DFT results

Q: What does DFT-r2SCAN give for an O atom (bonded to 1 In, 1 Ga and 1 Zn; 2.86 Å from the defect) at interstitial H (charge -1; as H on metal; nearest metals Ga at 1.7 Å, In at 2.1 Å, Zn at 3.5 Å, Ga at 3.6 Å and Ga at 3.8 Å) in amorphous phase of In-Ga-Zn-O with 1:2:1 cation stoichiometry (remark: such values missed their lab check; a learned potential made the glass; usually not the lowest form at this charge; includes a lasting rearrangement of the glass)?
A: The quadrupole coupling C_Q of ¹⁷O is 5.40 MHz and the field-gradient asymmetry η is 0.40.

Task: estimate the DFT-r2SCAN result for an O atom (bonded to 2 Ga and 1 Zn; 3.95 Å from the defect) at interstitial H (charge -1; as H on metal; nearest metals Ga at 1.6 Å, Ga at 2.7 Å, Ga at 3.2 Å, Ga at 3.2 Å and Zn at 3.4 Å) in amorphous Ga-Zn oxide (Ga:Zn = 5:1) (remark: such values missed their lab check; a learned potential made the glass; usually not the lowest form at this charge; includes a lasting rearrangement of the glass).
Answer: quadrupole coupling C_Q of ¹⁷O 5.55 MHz and field-gradient asymmetry η 0.36

Task: estimate the HSE06 on r²SCAN geometries result for an O atom (bonded to 1 In and 2 Ga at 1.87 to 2.22 Å) in amorphous In-Ga-Zn oxide (In:Ga:Zn = 4:1:1) (defect-free, quenched sample 6) (remark: such values missed their lab check; a learned potential made the glass).
Answer: quadrupole coupling C_Q of ¹⁷O 5.27 MHz

Q: What does DFT-r2SCAN give for an O atom (bonded to 3 Ga; 2.65 Å from the defect) at an O vacancy holding one H (charge -1; as H on metal; the missing O was bonded to 3 Ga; nearest metals Ga at 1.9 Å, Ga at 1.9 Å, Ga at 2.0 Å, Ga at 2.6 Å and Ga at 3.2 Å) in amorphous Ga2O3 (remark: such values missed their lab check; a learned potential made the glass; metals trap two of the electrons)?
A: The quadrupole coupling C_Q of ¹⁷O is 3.80 MHz and the field-gradient asymmetry η is 0.25.

Task: estimate the DFT-r2SCAN result for an O atom (bonded to 3 In and 1 Ga at 1.89 to 2.49 Å) in a-In-Ga-O (cation ratio In:Ga = 2:1) (quenched sample no. 7, free of defects) (remark: such values missed their lab check; a learned potential made the glass).
Answer: quadrupole coupling C_Q of ¹⁷O -4.19 MHz and field-gradient asymmetry η 0.21

Task: estimate the HSE06 on r²SCAN geometries result for an O atom (bonded to 3 In at 2.09 to 2.17 Å) in amorphous In-Zn oxide (In:Zn = 1:1) (defect-free, quenched sample 5) (remark: such values missed their lab check; a learned potential made the glass).
Answer: quadrupole coupling C_Q of ¹⁷O -3.87 MHz

Q: What does DFT-r2SCAN give for an O atom (bonded to 4 Zn; 3.18 Å from the defect) at interstitial H (charge +1; as a hydroxyl; nearest metals Zn at 2.3 Å, Zn at 2.4 Å, Zn at 2.6 Å, Zn at 2.7 Å and Zn at 2.8 Å) in a-In-Zn-O (cation ratio In:Zn = 1:5) (remark: such values missed their lab check; a learned potential made the glass; includes a lasting rearrangement of the glass)?
A: The quadrupole coupling C_Q of ¹⁷O is -1.89 MHz and the field-gradient asymmetry η is 0.56.

Task: estimate the DFT-r2SCAN result for an O atom (bonded to 2 Ga and 1 Zn; 3.05 Å from the defect) at an O vacancy holding one H (charge +1; as H on metal; the missing O was bonded to 3 Ga; nearest metals Ga at 1.9 Å, Ga at 2.4 Å, Ga at 2.8 Å, Zn at 2.9 Å and Zn at 3.4 Å) in a-Ga-Zn-O (cation ratio Ga:Zn = 1:1) (remark: such values missed their lab check; a learned potential made the glass).
Answer: quadrupole coupling C_Q of ¹⁷O 5.91 MHz and field-gradient asymmetry η 0.48

Task: estimate the HSE06 on r²SCAN geometries result for an O atom (bonded to 4 In; 2.84 Å from the defect) at an O vacancy (charge +2; the missing O was bonded to 4 In; nearest metals In at 1.8 Å, In at 2.4 Å, In at 2.9 Å, In at 3.0 Å and Zn at 3.2 Å) in a-In-Zn-O (cation ratio In:Zn = 5:1) (remark: such values missed their lab check; a learned potential made the glass).
Answer: quadrupole coupling C_Q of ¹⁷O -2.61 MHz

Q: What does LAK on r²SCAN geometries give for an O atom (bonded to 1 Ga and 2 Zn; 3.80 Å from the defect) at interstitial H (charge -1; as a hydroxyl; nearest metals Zn at 2.5 Å, Zn at 2.6 Å, In at 2.7 Å, In at 2.8 Å and In at 3.1 Å) in amorphous phase of In-Ga-Zn-O with 1:3:6 cation stoichiometry (remark: such values missed their lab check; a learned potential made the glass; metals trap two of the electrons, and in HSE06 such forms are almost never as stable as charge +1)?
A: The quadrupole coupling C_Q of ¹⁷O is 4.46 MHz.

Task: estimate the DFT-r2SCAN result for an O atom (bonded to 2 In and 2 Zn at 1.96 to 2.25 Å) in amorphous In-Ga-Zn oxide (In:Ga:Zn = 2:1:3) (defect-free, quenched sample 3) (remark: such values missed their lab check; a learned potential made the glass).
Answer: quadrupole coupling C_Q of ¹⁷O 2.74 MHz and field-gradient asymmetry η 0.61

Q: What does DFT-r2SCAN give for an O atom (bonded to 2 In and 2 Zn at 1.98 to 2.24 Å) in a-In-Zn-O (cation ratio In:Zn = 1:3) (quenched sample no. 6, free of defects) (remark: such values missed their lab check; a learned potential made the glass)?
A: The quadrupole coupling C_Q of ¹⁷O is 2.86 MHz and the field-gradient asymmetry η is 0.37.

Q: What does DFT-r2SCAN give for an O atom (bonded to 1 Ga and 3 Zn; 3.13 Å from the defect) at an O vacancy (charge 0; the missing O was bonded to 1 Ga and 2 Zn; nearest metals Ga at 1.5 Å, Zn at 1.5 Å, Zn at 2.2 Å, Zn at 3.2 Å and Zn at 3.6 Å) in a-Ga-Zn-O (cation ratio Ga:Zn = 1:5) (remark: such values missed their lab check; a learned potential made the glass)?
A: The quadrupole coupling C_Q of ¹⁷O is 1.61 MHz and the field-gradient asymmetry η is 0.75.

Task: estimate the HSE06 on r²SCAN geometries result for an O atom (bonded to 3 In and 1 Ga; 2.61 Å from the defect) at an O vacancy holding one H (charge -1; as H on metal; the missing O was bonded to 2 In and 1 Ga; nearest metals Ga at 1.6 Å, In at 1.7 Å, In at 2.4 Å, Zn at 3.3 Å and Zn at 3.7 Å) in amorphous In-Ga-Zn oxide (In:Ga:Zn = 5:1:6) (remark: such values missed their lab check; a learned potential made the glass; it may ionize in a larger cell; metals trap two of the electrons, and in HSE06 such forms are almost never as stable as charge +1).
Answer: quadrupole coupling C_Q of ¹⁷O -3.67 MHz

Task: estimate the DFT-r2SCAN result for an O atom (bonded to 2 Ga and 1 Zn; 2.71 Å from the defect) at interstitial H (charge -1; as a hydroxyl; nearest metals Ga at 2.4 Å, Ga at 2.6 Å, Ga at 2.8 Å, Ga at 2.9 Å and Ga at 3.1 Å) in a-Ga-Zn-O (cation ratio Ga:Zn = 2:1) (remark: such values missed their lab check; a learned potential made the glass; metals trap two of the electrons).
Answer: quadrupole coupling C_Q of ¹⁷O 5.21 MHz and field-gradient asymmetry η 0.68

Task: estimate the HSE06 on r²SCAN geometries result for an O atom (bonded to 3 Ga; 2.79 Å from the defect) at an O vacancy (charge 0; the missing O was bonded to 3 Ga; nearest metals Ga at 1.7 Å, Ga at 2.2 Å, Ga at 2.2 Å, Ga at 3.4 Å and Ga at 3.5 Å) in a-In-Ga-O (cation ratio In:Ga = 1:5) (remark: such values missed their lab check; a learned potential made the glass; includes a lasting rearrangement of the glass).
Answer: quadrupole coupling C_Q of ¹⁷O 4.85 MHz

Q: What does HSE06 on r²SCAN geometries give for an O atom (bonded to 3 Ga; 3.08 Å from the defect) at interstitial H (charge -1; as H on metal; nearest metals In at 1.8 Å, In at 2.1 Å, In at 3.1 Å, Ga at 3.3 Å and Ga at 3.3 Å) in a-In-Ga-O (cation ratio In:Ga = 1:1) (remark: such values missed their lab check; a learned potential made the glass; usually not the lowest form at this charge; includes a lasting rearrangement of the glass)?
A: The quadrupole coupling C_Q of ¹⁷O is 5.63 MHz.

Q: What does HSE06 on r²SCAN geometries give for an O atom (bonded to 2 Ga and 1 Zn at 1.83 to 1.97 Å) in amorphous In-Ga-Zn oxide (In:Ga:Zn = 2:3:1) (defect-free, quenched sample 8) (remark: such values missed their lab check; a learned potential made the glass)?
A: The quadrupole coupling C_Q of ¹⁷O is 5.55 MHz.

Task: estimate the HSE06 on r²SCAN geometries result for an O atom (bonded to 3 Ga; 2.62 Å from the defect) at an O vacancy holding one H (charge -1; as H on metal; the missing O was bonded to 2 Ga and 1 Zn; nearest metals Ga at 1.3 Å, Ga at 1.7 Å, Zn at 2.1 Å, Ga at 3.0 Å and Ga at 3.5 Å) in amorphous phase of In-Ga-Zn-O with 1:4:1 cation stoichiometry (remark: such values missed their lab check; a learned potential made the glass; metals trap two of the electrons, and in HSE06 such forms are almost never as stable as charge +1).
Answer: quadrupole coupling C_Q of ¹⁷O 5.54 MHz

Task: estimate the DFT-r2SCAN result for an O atom (bonded to 2 In and 1 Zn at 1.93 to 2.22 Å) in a-In-Zn-O (cation ratio In:Zn = 1:2) (quenched sample no. 5, free of defects) (remark: such values missed their lab check; a learned potential made the glass).
Answer: quadrupole coupling C_Q of ¹⁷O 5.54 MHz and field-gradient asymmetry η 0.30

Q: What does HSE06 on r²SCAN geometries give for an O atom (bonded to 2 In and 2 Zn; to 2 In and 1 Zn without the defect; 2.53 Å from the defect) at an O vacancy holding one H (charge -1; as H on metal; the missing O was bonded to 2 In and 2 Zn; nearest metals In at 1.7 Å, In at 2.0 Å, Zn at 2.3 Å, Zn at 2.9 Å and Ga at 3.6 Å) in amorphous phase of In-Ga-Zn-O with 5:1:3 cation stoichiometry (remark: such values missed their lab check; a learned potential made the glass; it may ionize in a larger cell; metals trap two of the electrons, and in HSE06 such forms are almost never as stable as charge +1)?
A: The quadrupole coupling C_Q of ¹⁷O is 2.62 MHz.

Q: What does DFT-r2SCAN give for an O atom (bonded to 3 In and 1 Ga; 2.66 Å from the defect) at an O vacancy holding two H (charge 0; as two H on metals; the missing O was bonded to 2 In and 2 Ga; nearest metals Ga at 1.8 Å, In at 2.3 Å, Ga at 2.5 Å, In at 2.6 Å and Ga at 3.5 Å) in a-In-Ga-O (cation ratio In:Ga = 3:1) (remark: such values missed their lab check; a learned potential made the glass)?
A: The quadrupole coupling C_Q of ¹⁷O is -4.16 MHz and the field-gradient asymmetry η is 0.40.

Task: estimate the HSE06 on r²SCAN geometries result for an O atom (bonded to 2 In and 1 Ga; to 3 In and 1 Ga without the defect; 2.07 Å from the defect) at an O vacancy (charge +2; the missing O was bonded to 2 In and 2 Ga; nearest metals Ga at 2.3 Å, In at 2.4 Å, Ga at 2.4 Å, In at 2.4 Å and Ga at 3.3 Å) in a-In-Ga-O (cation ratio In:Ga = 1:2) (remark: such values missed their lab check; a learned potential made the glass).
Answer: quadrupole coupling C_Q of ¹⁷O 4.24 MHz

Task: estimate the DFT-r2SCAN result for an O atom (bonded to 4 In at 2.18 to 2.38 Å) in amorphous In2O3 (quenched sample no. 5, free of defects) (remark: such values missed their lab check; a learned potential made the glass).
Answer: quadrupole coupling C_Q of ¹⁷O 3.96 MHz and field-gradient asymmetry η 0.20